Simulation summary

CdGeCl6 (R-3)
functional: mBEEF
atomic volume: 24.5 Å3/atom